DFT results

hydroxylated m-ZrO2(-111) at a bridging OH coverage of 4.5 nm⁻², surface O atom (bonded to 3 Zr, and to Hf of the adsorbate; 1.3 Å below the adsorbate-free surface's top heavy atom) beside the adsorbed product of the step O-H* + O-HfCl3* → (O)2HfCl2* + HCl (earlier: HfCl4 binds at O-H and loses Cl as HCl), coverage 0.75 per nm² by PBEsol ΔSCF on r2SCAN+rVV10 geometries (remark: its lab check passed, but had no case like this; the product may have lower forms) -> EB(O 1s) (adsorbate-free surface E_vac = 0, calibrated to one experimental line) 534.41 eV, O 1s binding energy shift relative to the substrate peak -0.42 eV
β-Si3N4(0001) with 6.0 NH2 and 6.0 NH per nm², O atom (in a molecule with no bond to the surface; bonded to C and Hf) of intact adsorbed Hf(MeCp)2Me(OMe), coverage 0.67 per nm² by r2SCAN ΔSCF on r2SCAN+rVV10 geometries (remark: its lab check passed, but had no case like this) -> EB(O 1s) (adsorbate-free surface E_vac = 0, calibrated to one experimental line) 535.37 eV
amorphous HfO2 capacitor with Ti3AlC(001) electrodes, O atom (bonded to 1 Ti at 1.95 Å and 3 Hf at 2.03 to 2.70 Å; 2.8 Å from the defect's centre; 1.9 Å into the amorphous HfO2 from the electrode's outer plane) at interstitial N (0.3 Å outside the electrode's outer plane) in a stack by PBEsol ΔSCF on r2SCAN geometries (remark: atoms' shifts narrowly missed their lab check; one small model of the interface; the stack's own moments are left out; the oxide's binding energies are probably too high) -> O 1s XPS peak position in binding energy (EF = 0, calibrated to one measured peak) 531.25 eV
F/a-HfO2 at 6.7 F atoms nm⁻², surface O atom (bonded to 2 Hf, and to Si of the adsorbate; 2.3 Å below the adsorbate-free surface's top heavy atom) beside reacted SiCl4 (split into Cl3Si (on O) and Cl (on Hf)), coverage 0.84 per nm² by HSE06 ΔSCF on r2SCAN+rVV10 geometries (remark: its lab check passed, but had no case like this; one small patch, and a learned potential made the glass; the surface is metastable, as it has a lower form; other products may be lower) -> EB(O 1s) (adsorbate-free surface E_vac = 0, calibrated to one experimental line) 537.62 eV, O 1s binding energy shift relative to the substrate peak 1.99 eV
orthorhombic Hf0.5Zr0.5O2 sandwiched between two TiN(111) electrodes with 5.6 extra O/nm², O atom (bonded to 2 Hf at 1.99 to 2.21 Å and 2 Zr at 2.12 to 2.65 Å; 2.7 Å from the defect's centre; 4.0 Å into the orthorhombic Hf0.5Zr0.5O2 from the electrode's outer plane that the polarization points towards) at H on O's site (1.9 Å into the orthorhombic Hf0.5Zr0.5O2 from the electrode's outer plane that the polarization points towards) in a stack by LAK ΔSCF on r2SCAN geometries (remark: atoms' shifts narrowly missed their lab check; one small model of the interface; the oxide has a head-to-head domain wall; the oxide's binding energies are probably too high) -> O 1s XPS peak position in binding energy (EF = 0, calibrated to one measured peak) 531.24 eV
wurtzite ZnO(10-10) fluorinated to 11.9 F/nm², O atom (bonded to C, and to Zn of the surface) of intact adsorbed HCOOH, coverage 0.75 per nm² by r2SCAN ΔSCF on r2SCAN+rVV10 geometries (remark: its lab check passed, but had no case like this; the surface is metastable, as it has a lower form; at best metastable, as a reacted form is lower) -> EB(O 1s) (adsorbate-free surface E_vac = 0, calibrated to one experimental line) 539.20 eV, O 1s binding energy shift relative to the substrate peak 2.03 eV, initial-state contribution to the O 1s core-level shift relative to the substrate peak 0.37 eV, O 1s final-state shift vs. the substrate line 1.66 eV
hydroxylated bixbyite In2O3(111), with 3.4 bridging OH per nm², surface O atom (bonded to H and In, and to In of the adsorbate; 0.8 Å above the adsorbate-free surface's top heavy atom) beside the adsorbed product of the step O-InMe2* + H2O2 → O-InMe(OMe)* + H2O (earlier: InMe3 binds at O-H and loses Me as CH4), coverage 0.56 per nm² by r2SCAN ΔSCF on r2SCAN+rVV10 geometries (remark: its lab check passed, but had no case like this; the product may have lower forms) -> EB(O 1s) (adsorbate-free surface E_vac = 0, calibrated to one experimental line) 535.94 eV, O 1s binding energy shift relative to the substrate peak 2.07 eV, initial-state contribution to the O 1s core-level shift relative to the substrate peak 0.81 eV, O 1s final-state shift vs. the substrate line 1.26 eV
hydroxylated (0001) surface of α-Al2O3 with a bridging OH density of 15.3 nm⁻², surface O atom (bonded to 2 Al, and to Sb of the adsorbate; accepting an H bond from O; level with the adsorbate-free surface's top heavy atom) beside the adsorbed product of the step O-H* + SbCl3 → O-SbCl2* + HCl, coverage 0.73 per nm² by PBEsol ΔSCF on r2SCAN+rVV10 geometries (remark: its lab check passed, but had no case like this; the product may have lower forms; less sure, as electrons probably drifted into a level that the hole pulls down) -> EB(O 1s) (adsorbate-free surface E_vac = 0, calibrated to one experimental line) 534.64 eV, O 1s binding energy shift relative to the substrate peak 0.30 eV
TiN(001)/m-HfO2(010)/TiN(001) (+3.7 O/nm²), O atom (bonded to 3 Hf at 2.01 to 2.16 Å; 2.7 Å from the defect's centre; 4.1 Å into the monoclinic HfO2(010) from the electrode's outer plane) at H on O's site (2.0 Å into the monoclinic HfO2(010) from the electrode's outer plane) in a stack by LAK ΔSCF on r2SCAN geometries (remark: atoms' shifts narrowly missed their lab check; one small model of the interface; the oxide's binding energies are probably too high) -> O 1s XPS peak position in binding energy (EF = 0, calibrated to one measured peak) 530.80 eV
α-cristobalite SiO2(101) with 4.9 Q³ silanols/nm², surface O atom (bonded to Si, and to Ge of the adsorbate; 0.3 Å below the adsorbate-free surface's top heavy atom) beside the adsorbed product of the step O-GeH3* + O3 → O-GeH2(OOOH)* (earlier: Ge2H6 binds at O-H and loses GeH3 as GeH4; GeH3 = germyl), coverage 0.61 per nm² by r2SCAN ΔSCF on r2SCAN+rVV10 geometries (remark: its lab check passed, but had no case like this; the product may have lower forms) -> EB(O 1s) (adsorbate-free surface E_vac = 0, calibrated to one experimental line) 537.60 eV, O 1s binding energy shift relative to the substrate peak -0.37 eV, initial-state contribution to the O 1s core-level shift relative to the substrate peak -0.05 eV, O 1s final-state shift vs. the substrate line -0.32 eV
OH/H-terminated Si(100)-(2×1) (one of each per dimer, all OH on the same side of the dimer row), surface O atom (bonded to H, and to Ti of the adsorbate; accepting an H bond from O; 0.8 Å above the adsorbate-free surface's top heavy atom) beside reacted Ti(OMe)4 (turned into C4H13O5Ti (with OH from the slab, on Si)), coverage 0.85 per nm² by r2SCAN ΔSCF on r2SCAN+rVV10 geometries (remark: its lab check passed, but had no case like this; the surface is metastable, as it has a lower form; other products may be lower) -> EB(O 1s) (adsorbate-free surface E_vac = 0, calibrated to one experimental line) 535.66 eV
TiO2(001) (anatase, hydroxylated, terminal OH at 4.7 nm⁻²), surface O atom (bonded to H and 2 Ti; 1.1 Å below the adsorbate-free surface's top heavy atom) beside the adsorbed product of the step O-H* + TiCl4 → O-TiCl3* + HCl, coverage 0.78 per nm² by PBEsol ΔSCF on r2SCAN+rVV10 geometries (remark: its lab check passed, but had no case like this; the real surface's full reconstruction is left out; the product may have lower forms) -> EB(O 1s) (adsorbate-free surface E_vac = 0, calibrated to one experimental line) 536.89 eV, O 1s binding energy shift relative to the substrate peak 1.20 eV
a-Si2N2O terminated by NH2 (1.7 nm⁻²), OH (3.4 nm⁻²) and NH (3.4 nm⁻²), surface O atom (bonded to Si, and to B of the adsorbate; 1.0 Å below the adsorbate-free surface's top heavy atom) beside intact adsorbed BCl3, coverage 0.85 per nm² by HSE06 ΔSCF on r2SCAN+rVV10 geometries (remark: its lab check passed, but had no case like this; one small patch, and a learned potential made the glass; the surface is metastable, as it has a lower form; a bond of the surface opens) -> EB(O 1s) (adsorbate-free surface E_vac = 0, calibrated to one experimental line) 535.94 eV, O 1s binding energy shift relative to the substrate peak -0.37 eV
W(110)-(2×1)-O (θ = 1/2, 3-fold hollow sites), O atom (in O2Ru; bonded to Ru, and to 2 W of the surface) of reacted RuO4 (split into O2Ru (on W) and 2 × O (on W)), coverage 0.88 per nm² by RPBE ΔSCF on r2SCAN+rVV10 geometries (remark: its lab check passed, but had no case like this; other products may be lower) -> BE(O 1s) relative to the Fermi edge with single-line experimental calibration 530.12 eV
(10-10)-oriented GaN whose outermost Ga atoms each carry one NH2 and whose outermost N atoms each carry one H, O atom (bonded to Mo; accepting an H bond from N; one of 2 alike) of intact adsorbed MoO2Cl2, coverage 1.01 per nm² by r2SCAN ΔSCF on r2SCAN+rVV10 geometries (remark: its lab check passed, but had no case like this; less sure, as electrons probably drifted into a level that the hole pulls down) -> EB(O 1s) (adsorbate-free surface E_vac = 0, calibrated to one experimental line) 534.77 eV
hydroxyl-terminated MgO(111) with 13.1 bridging OH groups per square nanometer, surface O atom (bonded to W of the adsorbate; accepting an H bond from O; 2.6 Å above the adsorbate-free surface's top heavy atom) beside reacted WF6 (split into F5OW (with O from the slab, with no bond to the surface) and F (on Mg)), coverage 1.09 per nm² by HSE06 ΔSCF on r2SCAN+rVV10 geometries (remark: its lab check passed, but had no case like this; other products may be lower) -> EB(O 1s) (adsorbate-free surface E_vac = 0, calibrated to one experimental line) 534.27 eV, O 1s binding energy shift relative to the substrate peak 2.19 eV
amorphous InGaZnO4 with 6.9 OH per nm², surface O atom (bonded to H, and to Hf of the adsorbate; accepting an H bond from O, donating an H bond to O; 1.5 Å below the adsorbate-free surface's top heavy atom) beside the adsorbed product of the step O-H* + O-Hf(NMe2)3* → (O)2Hf(NMe2)2* + HNMe2 (earlier: Hf(NMe2)4 binds at O-H and loses NMe2 as HNMe2), coverage 0.86 per nm² by HSE06 ΔSCF on r2SCAN+rVV10 geometries (remark: its lab check passed, but had no case like this; one small patch, and a learned potential made the glass; the surface is metastable, as it has a lower form; the product may have lower forms) -> EB(O 1s) (adsorbate-free surface E_vac = 0, calibrated to one experimental line) 535.22 eV, O 1s binding energy shift relative to the substrate peak 0.68 eV
bare zinc-blende ZnS(110), O atom (bonded to Mo, and to Zn of the surface; one of 2 alike) of intact adsorbed MoO2Cl2, coverage 0.82 per nm² by PBEsol ΔSCF on r2SCAN+rVV10 geometries (remark: its lab check passed, but had no case like this; less sure, as electrons probably drifted into a level that the hole pulls down) -> EB(O 1s) (adsorbate-free surface E_vac = 0, calibrated to one experimental line) 536.78 eV
amorphous Al2O3 capacitor with TaN(001) electrodes, O atom (bonded to 3 Al at 1.80 to 1.90 Å; 3.8 Å into the amorphous Al2O3 from the electrode's outer plane) in a stack by r2SCAN ΔSCF (remark: atoms' shifts narrowly missed their lab check; one small model of the interface; the stack has a lower, rebuilt form; the oxide's binding energies are probably too high) -> O 1s XPS peak position in binding energy (EF = 0, calibrated to one measured peak) 532.08 eV